BaPuTi2O6 (P4/mmm, #123) by r2SCAN+U → mean atoms-in-molecules (AIM) basin volume for Ba 20.8 Å^3, mean atoms-in-molecules (AIM) basin volume for Pu 17.8 Å^3, mean atoms-in-molecules (AIM) basin volume for Ti 7.0 Å^3, mean atoms-in-molecules (AIM) basin volume for O 11.9 Å^3
Ru5GaAl6 (Immm, #71) by DFT (r2SCAN) → mean atoms-in-molecules (AIM) basin volume for Ru 22.9 Å^3, mean atoms-in-molecules (AIM) basin volume for Ga 15.7 Å^3, mean atoms-in-molecules (AIM) basin volume for Al 5.3 Å^3
Nb2Cr (I4/mmm, #139) by DFT (r2SCAN) → mean atoms-in-molecules (AIM) basin volume for Nb 16.8 Å^3, mean atoms-in-molecules (AIM) basin volume for Cr 14.1 Å^3
Co5Sn7 (I4mm, #107) by DFT (r2SCAN) → mean atoms-in-molecules (AIM) basin volume for Co 13.6 Å^3, mean atoms-in-molecules (AIM) basin volume for Sn 20.6 Å^3
NaBiGeCl6 (P42nm, #102) by r2SCAN+rVV10 → mean atoms-in-molecules (AIM) basin volume for Na 9.0 Å^3, mean atoms-in-molecules (AIM) basin volume for Bi 20.5 Å^3, mean atoms-in-molecules (AIM) basin volume for Ge 16.4 Å^3, mean atoms-in-molecules (AIM) basin volume for Cl 33.5 Å^3
KNbI6 (F-43m, #216) by r2SCAN+rVV10 → mean atoms-in-molecules (AIM) basin volume for K 25.5 Å^3, mean atoms-in-molecules (AIM) basin volume for Nb 14.1 Å^3, mean atoms-in-molecules (AIM) basin volume for I 48.8 Å^3
Sr2RuGa6 (P-3m1, #164) by DFT (r2SCAN) → mean atoms-in-molecules (AIM) basin volume for Sr 18.3 Å^3, mean atoms-in-molecules (AIM) basin volume for Ru 22.9 Å^3, mean atoms-in-molecules (AIM) basin volume for Ga 20.6 Å^3
LuYN2 (R-3m) by DFT (r2SCAN) → mean atoms-in-molecules (AIM) basin volume for Lu 12.3 Å^3, mean atoms-in-molecules (AIM) basin volume for Y 12.7 Å^3, mean atoms-in-molecules (AIM) basin volume for N 15.4 Å^3
YPtGe (P-6m2) by DFT (r2SCAN) → mean atoms-in-molecules (AIM) basin volume for Y 14.6 Å^3, mean atoms-in-molecules (AIM) basin volume for Pt 25.3 Å^3, mean atoms-in-molecules (AIM) basin volume for Ge 19.7 Å^3
SrPtGa (P63/mmc, #194) by DFT (r2SCAN) → mean atoms-in-molecules (AIM) basin volume for Sr 19.2 Å^3, mean atoms-in-molecules (AIM) basin volume for Pt 32.8 Å^3, mean atoms-in-molecules (AIM) basin volume for Ga 20.3 Å^3
C24H36N2O6 (P-1, #2) by r2SCAN+rVV10 → mean atoms-in-molecules (AIM) basin volume for C 9.6 Å^3, mean atoms-in-molecules (AIM) basin volume for H 5.2 Å^3, mean atoms-in-molecules (AIM) basin volume for O 17.2 Å^3, mean atoms-in-molecules (AIM) basin volume for N 13.3 Å^3
CuNpCl6 (C2/m, #12) by r2SCAN+U+rVV10 → mean atoms-in-molecules (AIM) basin volume for Cu 10.9 Å^3, mean atoms-in-molecules (AIM) basin volume for Np 18.4 Å^3, mean atoms-in-molecules (AIM) basin volume for Cl 29.3 Å^3
C11H6O3 (C2/c, #15) by r2SCAN+rVV10 → mean atoms-in-molecules (AIM) basin volume for C 9.7 Å^3, mean atoms-in-molecules (AIM) basin volume for H 6.5 Å^3, mean atoms-in-molecules (AIM) basin volume for O 16.4 Å^3
Y2Cu4AlGe3 (P-4m2, #115) by DFT (r2SCAN) → mean atoms-in-molecules (AIM) basin volume for Y 15.5 Å^3, mean atoms-in-molecules (AIM) basin volume for Cu 16.3 Å^3, mean atoms-in-molecules (AIM) basin volume for Al 9.7 Å^3, mean atoms-in-molecules (AIM) basin volume for Ge 20.0 Å^3
Zr2Ti3In3 (Immm) by DFT (r2SCAN) → mean atoms-in-molecules (AIM) basin volume for Zr 19.6 Å^3, mean atoms-in-molecules (AIM) basin volume for Ti 15.0 Å^3, mean atoms-in-molecules (AIM) basin volume for In 26.2 Å^3
LaNiPdGa (P-3m1, #164) by DFT (r2SCAN) → mean atoms-in-molecules (AIM) basin volume for La 22.6 Å^3, mean atoms-in-molecules (AIM) basin volume for Ni 16.4 Å^3, mean atoms-in-molecules (AIM) basin volume for Pd 21.6 Å^3, mean atoms-in-molecules (AIM) basin volume for Ga 17.5 Å^3
BaAcGaS4 (P21/m, #11) by r2SCAN+rVV10 → mean atoms-in-molecules (AIM) basin volume for Ba 27.0 Å^3, mean atoms-in-molecules (AIM) basin volume for Ga 11.6 Å^3, mean atoms-in-molecules (AIM) basin volume for Ac 24.1 Å^3, mean atoms-in-molecules (AIM) basin volume for S 30.6 Å^3
Ca2CrN3 (P-1, #2) by DFT (r2SCAN) → mean atoms-in-molecules (AIM) basin volume for Ca 12.4 Å^3, mean atoms-in-molecules (AIM) basin volume for Cr 8.2 Å^3, mean atoms-in-molecules (AIM) basin volume for N 16.2 Å^3
Sr3Zn4Ga2 (C2/m, #12) by DFT (r2SCAN) → mean atoms-in-molecules (AIM) basin volume for Sr 20.3 Å^3, mean atoms-in-molecules (AIM) basin volume for Zn 25.9 Å^3, mean atoms-in-molecules (AIM) basin volume for Ga 29.9 Å^3
CdSn2O2BrCl (Cm) by r2SCAN+rVV10 → mean atoms-in-molecules (AIM) basin volume for Cd 14.9 Å^3, mean atoms-in-molecules (AIM) basin volume for Sn 24.3 Å^3, mean atoms-in-molecules (AIM) basin volume for O 13.6 Å^3, mean atoms-in-molecules (AIM) basin volume for Br 32.6 Å^3, mean atoms-in-molecules (AIM) basin volume for Cl 28.9 Å^3
ErMn2 (P63/mmc) by DFT (r2SCAN) → mean atoms-in-molecules (AIM) basin volume for Er 17.8 Å^3, mean atoms-in-molecules (AIM) basin volume for Mn 20.3 Å^3
K3Bi3MnSe8 (R-3m, #166) by r2SCAN+rVV10 → mean atoms-in-molecules (AIM) basin volume for K 22.0 Å^3, mean atoms-in-molecules (AIM) basin volume for Bi 24.2 Å^3, mean atoms-in-molecules (AIM) basin volume for Mn 11.0 Å^3, mean atoms-in-molecules (AIM) basin volume for Se 35.8 Å^3
Fr5CuBi2 (R-3m, #166) by r2SCAN+rVV10 → mean atoms-in-molecules (AIM) basin volume for Fr 45.9 Å^3, mean atoms-in-molecules (AIM) basin volume for Cu 27.2 Å^3, mean atoms-in-molecules (AIM) basin volume for Bi 61.2 Å^3
Hf3NiRhPdAl3 (P-6) by DFT (r2SCAN) → mean atoms-in-molecules (AIM) basin volume for Hf 14.0 Å^3, mean atoms-in-molecules (AIM) basin volume for Ni 24.4 Å^3, mean atoms-in-molecules (AIM) basin volume for Rh 25.4 Å^3, mean atoms-in-molecules (AIM) basin volume for Pd 25.2 Å^3, mean atoms-in-molecules (AIM) basin volume for Al 10.5 Å^3